Computed values

MoSSe, chlorine replacing selenium in a sheet, x_Cl = 8.33%
functional: r²SCAN
remark: doubtful: a missing or small moment may come from starting with too little spin, or none
mean distance from the doped site to its 3 nearest neighbours: 2.494 Å

InCu<sub>3</sub>O<sub>2</sub> in R-3m, No. 166, chlorine replacing oxygen, 1/8 substitution
functional: GGA-PBEsol
mean distance from the doped site to its 3 nearest neighbours: 2.722 Å
change in volume per atom: 1.240 %

Ge4Se3Te, Li substituting for Ge (next to 2 Se and 1 Te) in a sheet, 1 in 16
functional: GGA-PBEsol
mean distance from the doped site to its 3 nearest neighbours: 2.777 Å
change in area per atom: -1.828 %

TaTe2 in P63/mmc, P substituting for Te, 1 in 16
functional: PBE+D3(BJ)
mean distance from the doped site to its 3 nearest neighbours: 2.455 Å

Cs<sub>2</sub>Tl<sub>2</sub>Cl<sub>3</sub>F<sub>3</sub> in R3m, No. 160, silicon replacing thallium (site 1 of 2), 1/6 substitution
functional: GGA-PBE
mean distance from the doped site to its 3 nearest neighbours: 2.142 Å
change in volume per atom: 3.499 %